Simulation summary

ordered HfS1.5Se0.5 (space group P-3m1) | B3LYP | calculated E_gap: 1.93 eV
Ba2ScAlO5 (space group Imma) | SCAN0 | calculated E_gap: 5.70 eV
CuC2N2Te2 (space group P-1) | rVV10 | E_form: 0.40 eV/atom
Na3Tl2InO6 (space group C2/m) | MACE-MPA-0 (machine-learned potential) | lowest zone-centre optic mode frequency (negative when imaginary): 66.07 cm^-1
Nb3CrC4 (space group Pm-3m), biaxial ε_∥ = +1%, (001) plane | r²SCAN | N(E) within ~0.2 eV of E_F: 0.310 states/eV per atom | spin polarisation of the electronic states near the Fermi level: 2.12 % | maximum local spin moment: 2.385 Bohr magnetons | E(ε) − E(0): 4.744 meV/atom | mean in-plane stress (negative in compression): 6.797 GPa
RuCu2Al3 (space group P4/mmm) | PET-OMat-S (machine-learned potential) (remark: without LO-TO splitting) | highest phonon wavenumber at q = 0 (without LO–TO splitting): 387 cm^-1
ScNaF4 (space group P4/mmm) | RPA@r²SCAN | E_form: -3.76 eV/atom
NaAgBr2 (space group R-3m) | RPA@r²SCAN | E_form: -1.23 eV/atom
KB3S5 (space group P1) | HISS+SOC | calculated smallest direct gap: 4.093 eV
Y2Sc2CAs2 (space group I4/mmm) | DFT-LDA | E_form: -1.17 eV/atom
LiH4WNS4 (space group I-4) | HISS | calculated E_gap: 3.11 eV
Pt5In (space group P-62m), biaxial ε_∥ = -0.8%, (0001) plane | r²SCAN | unit-cell parameter a: 4.838 Å | unit-cell edge length c: 4.699 Å | calculated density: 19.00 g/cm^3 | avg. NN distance r_NN: 2.772 Å | shortest Pt–neighbor distance in the first coordination shell: 2.750 Å | longest Pt–neighbour distance in the first coordination sphere: 2.882 Å
Hg3Zn3S2Te4 (space group P3m1) | HSE | atomic volume: 29.0 Å³ per atom
SrCu2O3 (space group Cmmm), pressurized to 15 GPa | PBEsol+DMFT | calculated E_gap: 0.75 eV
ordered TiTaSi0.25Ge0.75 (space group Amm2), +2.4% biaxial strain in (100), no Poisson relaxation | MACE-MPA-0 (machine-learned potential) (remark: without LO-TO splitting) | highest phonon wavenumber at q = 0 (without LO–TO splitting): 307 cm^-1
AlBr2I (space group P-1), pressurized to 2 GPa | r²SCAN+D3(BJ) (remark: without LO-TO splitting) | highest phonon wavenumber at q = 0 (without LO–TO splitting): 466 cm^-1
Hg2Te2Se3S (space group Cm), -1.5% biaxial strain in the (001) plane | PET-OMat-S+D3(BJ) (machine-learned potential) | lowest zone-centre optic mode frequency (negative when imaginary): 40.55 cm^-1
HgTl2PbCl4 (space group C2/m) | r²SCAN (remark: without LO-TO splitting) | highest phonon wavenumber at q = 0 (without LO–TO splitting): 194 cm^-1
SrMg2AuGa (space group I4mm) | MS2 | E_form: -0.45 eV/atom
Si2Se2SO (space group C2) | HSE | calculated E_gap: 3.63 eV
YRhTe (space group F-43m) | GGA-PBEsol | E_form: -1.13 eV/atom
SeP2O6F2 (space group P-3) | HSE06+BSE | binding energy E_b of the lowest-energy direct exciton: 1.262 eV | lowest optically allowed excitonic transition energy: 4.039 eV | RI at 589 nm (incl. excitons): 1.918
B5N4As (space group I-4) | GGA-PBEsol | static k value: 8.3
ordered AuGaSe1.5Te0.5 (space group C2) | r²SCAN | electron effective mass m*: 0.09 m₀